First-principles data

ordered Ca4Sb2.5P0.5 [I-4, No. 82], neutral Sb vacancy defect (site 2 of 2), supercell size: 28 atoms by r²SCAN => mean outward shift of the defect site's first shell of neighbours 0.197 Å, largest shift of a host atom 0.300 Å
cadmium iron oxide [I4_1/amd, No. 141], neutral O vacancy defect, supercell size: 28 atoms by r²SCAN => mean outward shift of the defect site's first shell of neighbours -0.081 Å, largest shift of a host atom 0.474 Å
copper germanium selenide [P31m, No. 157], neutral Se vacancy defect (next to 2 Cu and 2 Ge), supercell size: 36 atoms by r²SCAN => mean outward shift of the defect site's first shell of neighbours 0.043 Å, largest shift of a host atom 0.513 Å
Hf2MoPt [P4/mmm, No. 123], neutral Pt on the Hf site, supercell size: 32 atoms by r²SCAN => mean outward shift of the defect site's first shell of neighbours -0.015 Å, largest shift of a host atom 0.139 Å
Tl2SnO3 [Pnma, No. 62], neutral Tl vacancy defect (4-fold site), supercell size: 48 atoms by r²SCAN => mean outward shift of the defect site's first shell of neighbours 0.104 Å, largest shift of a host atom 0.581 Å
Zr3AgZn2 [P4/mmm, No. 123], neutral Zn vacancy defect, supercell size: 24 atoms by r²SCAN => mean outward shift of the defect site's first shell of neighbours -0.069 Å, largest shift of a host atom 0.086 Å
KZnSb [P-6m2, No. 187], neutral K vacancy defect, supercell size: 24 atoms by r²SCAN => mean outward shift of the defect site's first shell of neighbours -0.014 Å, largest shift of a host atom 0.063 Å
Ga2AlP3 [Cc, No. 9], neutral Al vacancy defect, supercell size: 48 atoms by r²SCAN (remark: doubtful: the k-mesh, or the interpolation on it, may be too coarse) => mean outward shift of the defect site's first shell of neighbours -0.054 Å, largest shift of a host atom 0.119 Å
Cs2AgCuO4 [Amm2], neutral Cs vacancy (6-fold site), 32-atom cell by r²SCAN => mean outward shift of the defect site's first shell of neighbours 0.100 Å, largest shift of a host atom 0.278 Å
Cu6TaVTe8 [P-4m2, No. 115], neutral Te on the Cu site (site 1 of 3), supercell size: 32 atoms by GGA-PBEsol => mean outward shift of the defect site's first shell of neighbours 0.438 Å, largest shift of a host atom 0.464 Å
NiAlS2 [I-42d, No. 122], neutral S vacancy defect, supercell size: 32 atoms by r²SCAN => mean outward shift of the defect site's first shell of neighbours -0.687 Å, largest shift of a host atom 0.928 Å
ordered Ba0.0625Sr0.9375 [P4/mmm, No. 123], neutral Sr vacancy defect (site 5 of 7), supercell size: 32 atoms by r²SCAN => mean outward shift of the defect site's first shell of neighbours -0.034 Å, largest shift of a host atom 0.077 Å